Simulation summary

Q: What does r2SCAN+rVV10 give for a W atom (in F5W; bonded to 5 F, and to 2 O of the surface) of the adsorbed product of the step O-H* + WF6 → O-WF5* + HF on hydroxylated w-ZnO(0001) with a bridging OH coverage of 5.6 nm⁻² (at a coverage of 0.92/nm²) (remark: the slab has an unscreened polarization field; the product may have lower forms)?
A: The shortest bond length W-F is 1.87 Å, the longest bond length W-F is 2.08 Å, the shortest bond length W-O (to the surface) is 1.77 Å, the longest bond length W-O (to the surface) is 2.12 Å and the height above the adsorbate-free surface's top heavy atom is 1.7 Å.

Task: estimate the r2SCAN ΔSCF result for an O atom (bonded to 3 Hf at 2.04 to 2.18 Å; 2.5 Å from the defect's centre; 4.4 Å into the amorphous HfO2 from the electrode's outer plane) at interstitial O (4.3 Å into the amorphous HfO2 from the electrode's outer plane) in a stack of amorphous HfO2 between TiN(001) electrodes with 5.2 more O per nm² (remark: atoms' shifts narrowly missed their lab check; one small model of the interface; the stack has a lower, rebuilt form; includes a wider rearrangement of the stack; atoms move off their sites; the shift's zero is unsure by a few tenths of an eV).
Answer: core-level O 1s binding-energy shift (relative to the mean line 3 to 5.5 Å from the metal in the amorphous HfO2 without the defect) -0.34 eV

Task: estimate the PBEsol ΔSCF on r2SCAN+rVV10 geometries result for a C atom (in C8H21N2Si; bonded to 3 C and N; C-C 1.52 to 1.53 Å, C-N 1.52 Å) of reacted SiH2(NHtBu)2 (split into C8H21N2Si (on Co and Si) and H (on Co and Si)) on Si-terminated bare CoSi₂(111) surface (outermost trilayer Si-Co-Si) (at a coverage of 0.91/nm²) (remark: its lab check passed, but had no case like this; other products may be lower).
Answer: core-level C 1s binding energy (from the Fermi level, calibrated to one measured line) 286.23 eV

Q: What does a collision-limit estimate on CCSD(T)//PBE0-D3(BJ) give for the gas-phase reaction MoO(OH)4 → MoO(OH)3 + OH (remark: not checked against measurements)?
A: The log10 of an upper bound on the high-pressure rate constant in s⁻¹ (200 °C) is -14.2, the log10 of an upper bound on the high-pressure rate constant in s⁻¹ (300 °C) is -8.5 and the log10 of an upper bound on the high-pressure rate constant in s⁻¹ (400 °C) is -4.5.

Task: estimate the transition-state theory on rev-vdW-DF2//r2SCAN+rVV10 result for (cyclopentadienyl)tris(dimethylamido)hafnium adsorbed on a full inhibitor layer of bis(dimethylamino)dimethylsilane (bound by SiMe2(NMe2)2 + H* → SiC4H12N* + C2H7N; 1.7 per nm²), less one molecule per cell, on a-HfO₂ slab with 6.7 surface OH per nm² (cell footprint 1.19 nm², gas pressure set to 10 Pa) (remark: not checked against measurements; one patch of a glass that a learned potential made; with estimated vibrations).
Answer: log10 of the equilibrium fractional coverage by the intact molecule, ignoring reactions (250 °C) -4.1

Q: What does r2SCAN meta-GGA give for a complex of carbon replacing silicon and a potassium interstitial (C_Si–Kᵢ) in low quartz (silicon(IV) oxide) (charge 0, C1 symmetry, local vibrational mode: the highest of 3, mainly a stretch of O-C) (remark: its lab check passed, but had no case like this)?
A: The harmonic wavenumber is 1352 cm-1, the harmonic wavenumber (¹³C in place of ¹²C at the defect's C) is 1331 cm-1 and the harmonic wavenumber (¹⁸O in place of ¹⁶O at an O 1.32 Å from the defect's C) is 1320 cm-1.

Task: estimate the r2SCAN meta-GGA result for Rh2Ge in Pnma (r2SCAN structure, axes b < a < c).
Answer: mean Fermi velocity 2.66 ×10⁵ m/s

Q: What does LC-ωPBE-D3(BJ)/SMD//B3LYP-D4 with no outer waters give for the aqueous conversion of [Ge(C3H2O4)2(H2O)2] (octahedral, singlet, ligand bound by 4 carboxyl O) to [Ge(C3H2O4)(C3H3O4)(OH)(H2O)2] (octahedral, singlet, ligand bound by 3 carboxyl O, protonated at carboxyl O) (balanced by liquid water; ligand, in any protonation state: malonate) (remark: not checked against measurements)?
A: The standard Gibbs energy change at 25 °C is 11.5 kJ/mol.